First-principles data

In2Ga3N5 [I-4m2], As replacing N (As_{N}) (site 2 of 3), 1 out of 25
functional: r2SCAN
length of lattice vector a: 3.336 angstrom
c-axis length: 23.90 angstrom
mean dopant–neighbour distance over the 4 closest atoms: 2.382 angstrom
relative change in volume per atom: 2.739 %

MgSc2SnN4 [Pmm2], Hf replacing Sc (Hf_{Sc}) (site 1 of 2), 1 out of 8
functional: r2SCAN
length of lattice vector a: 3.718 angstrom
length of lattice vector b: 4.540 angstrom
c-axis length: 6.386 angstrom
mean dopant–neighbour distance over the 5 closest atoms: 2.149 angstrom
relative change in volume per atom: 1.386 %

GaAl4P2As3 [R3m]
functional: r2SCAN
length of lattice vector a: 3.956 angstrom
c-axis length: 48.44 angstrom

β-Lu2Si2O7, Sn replacing Si (Sn_{Si}), 1 out of 6
functional: HSE06
length of lattice vector a: 6.755 angstrom
length of lattice vector b: 8.962 angstrom
c-axis length: 4.861 angstrom
mean dopant–neighbour distance over the 4 closest atoms: 1.916 angstrom
relative change in volume per atom: 3.670 %

Y2CdGe2 [P4/mbm], Zn replacing Cd (Zn_{Cd}), 1 out of 6
functional: r2SCAN
length of lattice vector a: 7.270 angstrom
c-axis length: 4.197 angstrom
mean dopant–neighbour distance over the 4 closest atoms: 2.832 angstrom
relative change in volume per atom: -0.825 %

BaO3 [Aea2]
functional: HSE06
remark: doubtful: two programs disagree under PBEsol
length of lattice vector a: 6.028 angstrom

Pt5SSe4Te5 [P3m1]
functional: r2SCAN+D3(BJ)
length of lattice vector a: 3.883 angstrom
c-axis length: 25.65 angstrom

TiTaWRu [P4mm]
functional: r2SCAN
length of lattice vector a: 3.149 angstrom
c-axis length: 6.348 angstrom

LaCuZr2N4 [P21/m], Zn replacing Cu (Zn_{Cu}), 1 out of 4
functional: r2SCAN
length of lattice vector a: 3.331 angstrom
length of lattice vector b: 11.26 angstrom
c-axis length: 5.768 angstrom
mean dopant–neighbour distance over the 4 closest atoms: 1.979 angstrom
relative change in volume per atom: 0.243 %

In3Ga2Al3P8 [Cm], Cd replacing In (Cd_{In}) (site 2 of 3), 1 out of 6
functional: r2SCAN
length of lattice vector a: 26.15 angstrom
length of lattice vector b: 3.943 angstrom
c-axis length: 6.927 angstrom
mean dopant–neighbour distance over the 4 closest atoms: 2.517 angstrom
relative change in volume per atom: -0.260 %

Ti5Hf2C2N5 [P-1]
functional: r2SCAN
length of lattice vector a: 3.094 angstrom
length of lattice vector b: 6.885 angstrom
c-axis length: 7.535 angstrom

CaCu2O3 [Pmmn], In replacing Ca (In_{Ca}), 1 out of 8
functional: r2SCAN
length of lattice vector a: 4.107 angstrom
length of lattice vector b: 9.993 angstrom
c-axis length: 3.525 angstrom
mean dopant–neighbour distance over the 6 closest atoms: 2.215 angstrom
relative change in volume per atom: -0.832 %

Nb2Pd4InGa [Pmmm]
functional: r2SCAN
length of lattice vector a: 2.917 angstrom
length of lattice vector b: 5.853 angstrom
c-axis length: 7.510 angstrom
D_calc: 10.31 g/cc
mean nearest-neighbour (NN) spacing: 2.752 angstrom
average distance between In and its 12 nearest neighbours: 2.818 angstrom

NbMo2CrN4 [P3m1], O replacing N (O_{N}) (next to 6 Mo), 1 out of 16
functional: r2SCAN
length of lattice vector a: 2.822 angstrom
c-axis length: 11.28 angstrom
mean dopant–neighbour distance over the 6 closest atoms: 2.225 angstrom
relative change in volume per atom: 0.354 %

SrTa2V2O11 [Cm], Nb replacing Ta (Nb_{Ta}) (site 2 of 2), 1 out of 4
functional: r2SCAN
length of lattice vector a: 9.528 angstrom
length of lattice vector b: 5.549 angstrom
c-axis length: 9.512 angstrom
mean dopant–neighbour distance over the 6 closest atoms: 1.981 angstrom
relative change in volume per atom: 0.004 %

MgCdZnTe3 [Imm2]
functional: HSE06
length of lattice vector a: 4.506 angstrom
length of lattice vector b: 4.513 angstrom
c-axis length: 19.26 angstrom
D_calc: 4.959 g/cc
mean nearest-neighbour (NN) spacing: 2.744 angstrom
shortest nearest-neighbor distance: 2.689 angstrom